Computed values

* monoclinic EuYF5 (europium yttrium fluoride) in C2/c: r2SCAN volume per atom 14 Å³ per atom
* monoclinic Au2SeBr6 in C2/c: r2SCAN+rVV10 volume per atom 30 Å³ per atom
* tetragonal Sc2MnInC (scandium manganese indium carbide) in P4/mmm: r2SCAN volume per atom 17 Å³ per atom
* orthorhombic Ba2Au3Sb (barium gold antimonide) in Fmmm: r2SCAN volume per atom 30 Å³ per atom